monoclinic KCaBeF5 in C2/c; r²SCAN; energy spacing of the two uppermost valence bands: 0.00 eV
monoclinic In3ThCl7 in Cm; r2SCAN+rVV10; energy spacing of the two uppermost valence bands: 0.25 eV
hexagonal RbZnF3 in P63/mmc; r²SCAN; energy spacing of the two uppermost valence bands: 0.00 eV
triclinic C10H7NO2 in P-1; r2SCAN+rVV10; energy spacing of the two uppermost valence bands: 0.14 eV